SnGeSi2O8 (Immm)
functional: r2SCAN+D3(BJ)
mean electron mass: 0.33 m_e

nevskite (BiSe), neutral Se monovacancy (site 1 of 3), supercell of 36 atoms
functional: PBE+D3(BJ)
calculated gap between filled and empty levels: 0.000 eV

baddeleyite (ZrO2), (001) surface plane, 5.3 Å slab
functional: rigid-ion Morse (force field)
surface energy: 2.24 J/m2
lab value: ZrO2 (monoclinic, P21/c): mean surface energy 2.9 J/m² (surface enthalpy, hydrated surface, averaged over facets, calorimetry on nanoparticles)

hexagonal InGaSe2 (No. 186), biaxially strained by -1.5% in the (0001) plane
functional: PBE+D3(BJ)
lattice constant a: 3.831 Å
lattice constant c: 16.61 Å

rhombohedral ScInGaAlSe6 (No. 146)
functional: PET-OMAD-S (machine-learned potential)
energy of formation: -0.81 eV/atom

monoclinic SbPO4 (No. 11), 2D form, 1-layer
functional: PBE+D4
mean electron mass: 1.45 m_e

In2S3 (R-3), (11-20) surface, 9.7 Å film
functional: LDA
ionization energy: 6.70 eV

tuite (Ca3P2O8)
functional: MACE-MPA-0+D3(BJ) (machine-learned potential)
energy of formation: -3.14 eV/atom
lab value: Ca3P2O8 (β, R3c): formation enthalpy -4120.8 kJ/mol (single crystal, 298 K)

monoclinic H4FeO2Cl2 (No. 12), (110) surface plane, 11.5 Å slab
functional: SevenNet-l3i5 (machine-learned potential)
surface energy: 0.13 J/m2

zinc-blende AlP (F-43m)
functional: LDA
lattice constant a: 5.432 Å
density: 2.401 g/cm³
mean distance to the nearest neighbour: 2.352 Å
mean distance from Al to its 4 nearest neighbours: 2.352 Å
lab value: a = 5.451 Å (sphalerite, 298 K), density 2.42 g/cm³

cubic MnV (No. 221), (110) surface plane, 10.1 Å slab
functional: PBEsol
remark: doubtful
density of states within about 0.2 eV of the Fermi level: 0.883 states/eV per atom

hexagonal Mg5In (No. 189), (10-10) surface plane, 14.4 Å slab
functional: PBEsol
surface energy: 0.80 J/m2